At the r2SCAN ΔSCF level, an In atom (with a share of the trapped electrons; neighbours O at 2.10, 2.13, 2.17 and 2.20 Å; nearest metal Ga at 3.12 Å; 1.85 Å from the defect) at an O vacancy (charge 0; the missing O was bonded to 4 In; nearest metals In at 1.8 Å, In at 2.0 Å, In at 2.4 Å, In at 2.6 Å and In at 3.3 Å) in amorphous indium gallium oxide with an atomic In:Ga ratio of 3:1 (remark: not checked against measurements; a learned potential made the glass; it may ionize in a larger cell) shows an In 3d chemical shift in binding energy, referenced to the average of all In sites in the defect-free film of -0.61 eV.